Calculated properties

Calculations on Al-site Ge adjacent to Al-site Si (GeAl–SiAl) in AlN (charge -1, spin 1/2, about Cs symmetry, nucleus: N with 1 Si at 1.68 Å and 2 Al at 1.84 Å, 2.62 Å from the atom with the most spin) with PBEsol on HSE06 geometries (remark: this charge is never the stable one) yield an isotropic part of the nitrogen-14 hyperfine tensor of 29.5 MHz, an axial part b of the ¹⁴N hyperfine interaction (A∥ = a<sub>iso</sub> + 2b) of 3.43 MHz, a ¹⁴N NQCC of 0.84 MHz and a N↑ − N↓ in the atom's Voronoi cell of 0.084 electrons.